Calculated properties

F-terminated amorphous SiO<sub>2</sub> (4.1 F nm⁻²), reaction Mo(CO)6 → Mo(CO)5* + CO, in-plane cell area 1.45 nm², pressure of the gas 10 Pa by transition-state theory on rev-vdW-DF2//r²SCAN+rVV10 (remark: this method missed its lab check on sticking probabilities; one patch of a glass that a learned potential made; the saddle may be that of another motion; the slab has a lower form) -> log10(net TOF / s⁻¹) at 150 °C, without competing reactions -12.8, log10(net TOF / s⁻¹) at 250 °C, without competing reactions -10.1, log10(net TOF / s⁻¹) at 350 °C, without competing reactions -8.3, log10(net TOF / s⁻¹) at 450 °C, without competing reactions -7.0